First-principles data

| crystal | theory | smallest bond length between Rh of the adsorbate and Al of the surface [Å] | shortest bond between an Rh atom of the adsorbate and an Rh atom of the surface [Å] | smallest bond length between C of the adsorbate and Rh of the surface [Å] | longest Rh–C bond in the adsorbed species [Å] | d_max(C-C) within the adsorbate [Å] | intra-adsorbate C–O bond length [Å] |
|---|---|---|---|---|---|---|---|
| RhCp(CO)2 adsorbed on Al/Rh-terminated RhAl(110) | rev-vdW-DF2 | 2.56 | 2.81 | 2.00 | 2.34 | 1.44 | 1.19 |